Computed values

hydroxyl-covered monoclinic HfO2(-111) with OH densities of 2.3 nm⁻² (terminal) and 2.3 nm⁻² (bridging), O atom (bonded to C, and to Hf of the surface; O-C 1.16 Å, O-surface Hf 2.50 Å) of intact adsorbed Co(CO)3(NO), surface coverage 0.76 nm⁻²
functional: r²SCAN+rVV10
remark: a bond of the surface opens
height above the topmost non-hydrogen atom of the adsorbate-free surface: 0.6 Å

single W adatom on the Ta(110) surface alloy with 25 at.% Ag in the outermost layer
functional: RPBE
remark: the same calculation in r2SCAN+rVV10 missed its lab check on metal adatoms; the added element's arrangement is assumed
atomic adsorption energy with respect to the isolated atom (negative means binding): -5.427 eV

SiH3Cl(a) → SiH2Cl(a) + H(a) on Si-terminated NbSi2(10-12) predosed to a coverage of 5.2 I atoms/nm², supercell area of 1.53 nm²
functional: r²SCAN+rVV10//rev-vdW-DF2
remark: the same calculation in rev-vdW-DF2 missed its lab check on clean surfaces' barriers; the saddle has no imaginary mode on a rigid slab; the layer rearranges into a higher form than its reference, and a lower one may exist; getting through the layer probably has a higher barrier; it binds differently on the clean surface
transition-state energy relative to that on the clean surface, both referenced to the gas phase: 0.70 eV

β-silicon nitride, Ti_Si–Si_N pair, 0 charge state, spin-1/2, at the N site with 3 Si neighbors at an average distance of 1.73 Å, near-Cs symmetry
functional: DD-PBE0 on HSE06 geometries
total spin-up minus spin-down population of the N atoms: 0.08 electrons
total spin-up minus spin-down population of the Si atoms: 0.05 electrons
total spin-up minus spin-down population of the Ti atoms: 0.87 electrons